First-principles data

Task: estimate the r²SCAN result for Ag2ZnGa2 intermetallic (Cmc2_1).
Answer: average volume per atom 17 Å3/atom

Q: What does r²SCAN+U give for potassium neptunium oxide (K3Np2O7) (P-1)?
A: The average volume per atom is 17 Å3/atom.

Q: What does r²SCAN+U give for lithium neptunium molybdenum oxide (Li2NpMo2O10) (P-1)?
A: The average volume per atom is 15 Å3/atom.

Task: estimate the r²SCAN result for Ca2SeS (P4/mmm).
Answer: average volume per atom 25 Å3/atom

Q: What does r²SCAN give for VPt4 (I4/m)?
A: The average volume per atom is 15 Å3/atom.

Q: What does r²SCAN give for AgSn4(PO4)6 (P-1)?
A: The average volume per atom is 13 Å3/atom.

Q: What does r²SCAN give for In2Ga9Al (P4/mmm)?
A: The average volume per atom is 20 Å3/atom.

Q: What does r²SCAN give for Hf2Co intermetallic (Pnma)?
A: The average volume per atom is 18 Å3/atom.

Q: What does r²SCAN give for La3IrIn intermetallic (P2_1/m)?
A: The average volume per atom is 31 Å3/atom.

Task: estimate the r²SCAN result for YAgAuAl intermetallic (F-43m).
Answer: average volume per atom 20 Å3/atom

Task: estimate the r²SCAN+rVV10 result for C21H17N (P-1).
Answer: average volume per atom 9 Å3/atom

Task: estimate the r²SCAN+rVV10 result for Cr2Te2Se (R-3m).
Answer: average volume per atom 24 Å3/atom

Q: What does r²SCAN give for copper phosphide (Cu7P) (Fm-3m)?
A: The average volume per atom is 12 Å3/atom.

Q: What does r²SCAN give for CaYSn6 intermetallic (P4/mmm)?
A: The average volume per atom is 26 Å3/atom.

Task: estimate the r²SCAN result for RhAl4 intermetallic (C2/c).
Answer: average volume per atom 16 Å3/atom

Q: What does r²SCAN+U+rVV10 give for iridium vanadium iodide (IrVI6) (P-31m)?
A: The average volume per atom is 35 Å3/atom.

Q: What does r²SCAN give for tantalum germanide (Ta10Ge7) (P-31m)?
A: The average volume per atom is 16 Å3/atom.

Q: What does r²SCAN give for Ni5Al6 (Immm)?
A: The average volume per atom is 13 Å3/atom.

Task: estimate the r²SCAN+U result for NiRh2O4 (I41md).
Answer: average volume per atom 11 Å3/atom

Q: What does r²SCAN give for potassium lutetium tantalum chloride (KLuTa6Cl18) (R3)?
A: The average volume per atom is 24 Å3/atom.

Task: estimate the r²SCAN+rVV10 result for ZrSeCl (Pmmn).
Answer: average volume per atom 24 Å3/atom

Task: estimate the r²SCAN result for La2MgAg4Al3 intermetallic (P-4m2).
Answer: average volume per atom 22 Å3/atom

Task: estimate the r²SCAN result for Y2ZrZn3 (P-3m1).
Answer: average volume per atom 21 Å3/atom

Task: estimate the r²SCAN+rVV10 result for cadmium lead antimonide (Cd2PbSb2) (P-3m1).
Answer: average volume per atom 29 Å3/atom